Calculated properties

1. wurtzite-type AlN with beryllium substituted on 12.5% and hafnium on 12.5% of the cation sites, zero external stress, random alloy modelled by one Al₃₆Be₆Hf₆N₄₈ SQS: HSE06 on r²SCAN+rVV10 geometries (remark: this method missed its lab check) calculated VBM–CBM gap (counting any defect levels) 3.60 eV
2. Cl-terminated Si(100)-(2×1) (one Cl per dimer atom), one impact of a neutral 25 eV F atom, impinging along the normal, aimed 0.1 Å from the highest Si, with the line 0.75 Å from an Cl atom 1.9 Å over the top and 0.10 Å from an Si atom in the top level, surface at 0 K, depths below the host's highest atom (above it negative): r²SCAN molecular dynamics (remark: one trajectory, not a mean) projectile depth after 0.6 fs -5.05 Å, projectile depth after 4.5 fs -4.42 Å, projectile depth after 8.4 fs -3.79 Å, projectile depth after 12.4 fs -3.16 Å, projectile depth after 16.3 fs -2.64 Å, projectile depth after 17.1 fs -2.57 Å
3. a free-standing (0001) film of 4 cation layers cut from hexagonal (P-3m1) La2O3, indexed on a 3.9 × 3.9 × 6.1 Å cell, 2×2 cell, with 3 NH3 taken up on each face per 53 Å² cell: LDA on r²SCAN+rVV10 geometries (remark: not checked against measurements; sensitive to the arrangement of H) absolute difference in E_vac between the top and bottom surfaces 0.01 eV
4. the gas-phase ligand exchange Ir(Me-amd)(CO)2 + SiH3N(CH3)2 → Ir(N(CH3)2)(CO)2 + SiH3N(C(CH3)(NCH3))(CH3), Me-amd: N,N'-dimethylacetamidinate: PBE0-D3(BJ)//ωB97X-D3(BJ) (remark: not checked against measurements; a far lower saddle may exist) singlet TS enthalpy at 298 K with respect to the isolated reactants (step 1 of 2) 28.2 kJ mol⁻¹
5. orthorhombic NiSi (nickel silicide) (space group Pnma, no. 62), As_Si + H_i defect complex, MnP structure, 96-atom host supercell: PBEsol on rescaled r²SCAN geometries (remark: not checked against measurements) E_bind for the most energetically favourable geometry found (positive if bound) -0.011 eV
6. hexagonal VN (vanadium nitride) (space group P-6m2, no. 187), vacancy-assisted Pd migration, occupying the V lattice site, associated with a missing V atom: DFT-r2SCAN (remark: a structure wasn't relaxed in its final electronic state) QTAIM (Bader) net atomic charge of Pd at the saddle point 0.45 e, magnetic moment of Pd at the transition state 0.01 μ_B, relaxation volume ΔV_rel at the transition state 5.5 Å^3, minimum Pd-N distance at the transition state 2.08 Å, minimum Pd-V distance at the transition state 2.61 Å
7. the product complex of the gas-phase ligand exchange Sb(N(CH3)2)3 + AlCl3 → Sb(N(CH3)2)2Cl + Al(N(CH3)2)Cl2, singlet: PW6B95-D3(BJ)//ωB97X-D3(BJ) (remark: not checked against measurements) enthalpy minus the summed enthalpies of the isolated reactants, all at 298 K -209.9 kJ mol⁻¹
8. amorphous multicomponent oxide with In, Ga and Zn cations in a mole ratio of 2:3:1, Ga atom (bonded to 4 O at 1.82 to 1.86 Å), no defects, quench #4: LAK on r²SCAN geometries (remark: such values missed their lab check; a learned potential made the glass) ⁷¹Ga NMR quadrupolar coupling parameter C_Q -4.5 MHz